CaCdHg6S8 [P-42m] was studied in r2SCAN, where its hole mass (harmonic mean over directions) equals 0.224 m_e.

LaAlO3 [Imma] (biaxial ε_∥ = -1%, (001) plane) was studied in PBE+D3 (remark: doubtful), where its hole mass (harmonic mean over directions) equals 1.024 m_e.

Within PBE, PbB2GeO6 [R-3] is found to have a hole mass (harmonic mean over directions) of 1.937 m_e.

Within PBEsol, ordered HfSn0.5Si0.5O4 [I-4m2] is found to have a hole mass (harmonic mean over directions) of 3.011 m_e.

TiSnSi2O8 [Pm] was studied in PBEsol, where its hole mass (harmonic mean over directions) equals 1.536 m_e.

HfSn3O8 [C222] (lattice parameters set to HfTi3O8 values) was studied in PBEsol+U, where its hole mass (harmonic mean over directions) equals 2.138 m_e.

Within WC, NaTlO [P63mc] is found to have a hole mass (harmonic mean over directions) of 1.539 m_e.

A nanosheet of ordered W0.5Mo0.5Se2 (ε_biax = +2% in plane) was studied in PBEsol, where its hole mass (harmonic mean over directions) equals 0.495 m_e, its energy relative to the unstrained cell equals 10.58 meV/atom and its mean in-plane stress, positive in tension equals 2.722 N/m.

ordered Mg0.5Zn0.5O [Cm] (biaxial ε_∥ = -1%, (001) plane) was studied in PBEsol (remark: doubtful), where its hole mass (harmonic mean over directions) equals 0.908 m_e.

Sn2GeSi3N8 [Pm] (+2.4% uniaxial strain along [001], other dimensions held) was studied in PBE (remark: doubtful: the cell isn't fully relaxed), where its hole mass (harmonic mean over directions) equals 2.661 m_e, its energy relative to the unstrained cell equals 4.338 meV/atom and its uniaxial stress, positive in tension equals 4.863 GPa.

Within r2SCAN, a sheet of GaTe is found to have a hole mass (harmonic mean over directions) of 1.901 m_e.

Within r2SCAN, NaTlCl3 [Fm-3m] is found to have a hole mass (harmonic mean over directions) of 0.595 m_e.

Within AM05, Sr2ZrHfO6 [Amm2] (at 4 GPa) (remark: doubtful) is found to have a hole mass (harmonic mean over directions) of 1.256 m_e.

Within PBEsol, Sc2YAlO6 [P-6m2] (remark: doubtful) is found to have a hole mass (harmonic mean over directions) of 2.733 m_e.

Li8S3O [Pm-3m] was studied in RPBE, where its hole mass (harmonic mean over directions) equals 0.835 m_e.

Y2AlN3 [P-3m1] (at 8 GPa) was studied in r2SCAN, where its hole mass (harmonic mean over directions) equals 0.433 m_e.

Within PBE, ordered GeS0.25Se0.75 [Pm] (remark: doubtful) is found to have a hole mass (harmonic mean over directions) of 0.597 m_e.

BaLa3As3S [P-6m2] was studied in PBEsol, where its hole mass (harmonic mean over directions) equals 0.354 m_e.

Within PBEsol, ordered InGa0.5Al0.5O3 [P-6m2] (remark: doubtful) is found to have a hole mass (harmonic mean over directions) of 1.758 m_e.

Within LDA, K2BrI [P4/mmm] (remark: doubtful) is found to have a hole mass (harmonic mean over directions) of 0.904 m_e.

Sr2CaZr2O7 [I4mm] (lattice parameters set to Sr2CaTi2O7 values) was studied in vdW-DF-cx, where its hole mass (harmonic mean over directions) equals 1.276 m_e.

Within PBEsol, NbVWO8 [Cm] is found to have a hole mass (harmonic mean over directions) of 2.166 m_e.

Within PBE, hexagonal BN (remark: doubtful) is found to have a hole mass (harmonic mean over directions) of 0.977 m_e.

Within GLLB-SC, Ta3VO10 [Pm] (remark: doubtful) is found to have a hole mass (harmonic mean over directions) of 2.690 m_e.